{"formula": "SiGe", "sg": "R-3m", "case": "+1% biaxial strain in the (10-10) plane", "xc": "PBE", "εzz (z normal to the (10-10) plane) [%]": -0.460}
{"formula": "Cs4HfSnCl12", "sg": "R-3m", "case": "-3% biaxial strain in the (10-10) plane", "xc": "PBEsol", "εzz (z normal to the (10-10) plane) [%]": 2.405}
{"formula": "Mo2Ru3", "sg": "R-3m", "case": "+1% biaxial strain in the (10-10) plane", "xc": "PBE", "εzz (z normal to the (10-10) plane) [%]": -0.901}
{"formula": "HgCdSTe", "sg": "R3m", "case": "+1.5% biaxial strain in the (10-10) plane", "xc": "PBEsol", "εzz (z normal to the (10-10) plane) [%]": -1.653}
{"formula": "Na2Sb4O11", "sg": "R-3c", "case": "+2% biaxial strain in the (10-10) plane", "xc": "r2SCAN", "εzz (z normal to the (10-10) plane) [%]": -1.688}
{"formula": "Cd4SeTe3", "sg": "R3m", "case": "+2% biaxial strain in the (10-10) plane", "xc": "PBEsol", "εzz (z normal to the (10-10) plane) [%]": -2.033}
{"formula": "Cs2CdSe2O6", "sg": "R-3m", "case": "+1.5% biaxial strain in the (10-10) plane", "xc": "LDA", "εzz (z normal to the (10-10) plane) [%]": -1.144}
{"formula": "Nb2CN", "sg": "R-3m", "case": "-0.75% biaxial strain in the (10-10) plane", "xc": "PBEsol", "εzz (z normal to the (10-10) plane) [%]": 0.547}
{"formula": "In2Ga3PSb4", "sg": "R3m", "case": "-3% biaxial strain in the (10-10) plane", "xc": "PBE", "εzz (z normal to the (10-10) plane) [%]": 2.348}
{"formula": "delafossite CuInO2", "sg": "R-3m", "case": "+1.6% biaxial strain in the (10-10) plane", "xc": "PBE", "εzz (z normal to the (10-10) plane) [%]": -1.531}
{"formula": "Hg4ZnS5", "sg": "R3m", "case": "-1.6% biaxial strain in the (10-10) plane", "xc": "PBE", "εzz (z normal to the (10-10) plane) [%]": 1.773}
{"formula": "Ga2TeS", "sg": "R-3m", "case": "+0.5% biaxial strain in the (10-10) plane", "xc": "r2SCAN", "εzz (z normal to the (10-10) plane) [%]": -0.458}
{"formula": "InBP2", "sg": "R3m", "case": "-1.5% biaxial strain in the (10-10) plane", "xc": "PBE", "εzz (z normal to the (10-10) plane) [%]": 1.284}
{"formula": "Y3ScO6", "sg": "R3", "case": "+0.5% biaxial strain in the (10-10) plane", "xc": "PBEsol", "εzz (z normal to the (10-10) plane) [%]": -0.415}
{"formula": "In3GaO6", "sg": "R32", "case": "+1.5% biaxial strain in the (10-10) plane", "xc": "PBEsol", "εzz (z normal to the (10-10) plane) [%]": -1.329}
{"formula": "FePd (iron palladium)", "sg": "R-3m", "case": "-3% biaxial strain in the (10-10) plane", "xc": "PBE", "εzz (z normal to the (10-10) plane) [%]": 3.209}
{"formula": "Co4NiSi10", "sg": "R-3m", "case": "-1.5% biaxial strain in the (10-10) plane", "xc": "PBE", "εzz (z normal to the (10-10) plane) [%]": 1.367}
{"formula": "Mn3PtN", "sg": "R-3m", "case": "+2% biaxial strain in the (10-10) plane", "xc": "PBEsol", "εzz (z normal to the (10-10) plane) [%]": -2.995}
{"formula": "ScInN2", "sg": "R-3m", "case": "+1% biaxial strain in the (10-10) plane", "xc": "PBEsol", "εzz (z normal to the (10-10) plane) [%]": -0.587}
{"formula": "AgCu2Au", "sg": "P3m1", "case": "+2.4% biaxial strain in the (10-10) plane", "xc": "PBEsol", "remark": "doubtful", "εzz (z normal to the (10-10) plane) [%]": -2.215}
{"formula": "Ge7Si3", "sg": "R3m", "case": "-1.6% biaxial strain in the (10-10) plane", "xc": "PBE", "εzz (z normal to the (10-10) plane) [%]": 0.773}
{"formula": "SnSi3Ge4", "sg": "R3m", "case": "-2.4% biaxial strain in the (10-10) plane", "xc": "LDA", "εzz (z normal to the (10-10) plane) [%]": 1.557}
{"formula": "Pb3Ge2Te5", "sg": "R-3m", "case": "-2% biaxial strain in the (10-10) plane", "xc": "PBEsol", "εzz (z normal to the (10-10) plane) [%]": 1.681}
{"formula": "Ga2Al3As5", "sg": "R3m", "case": "-4.5% biaxial strain in the (10-10) plane", "xc": "PBE", "εzz (z normal to the (10-10) plane) [%]": 2.980}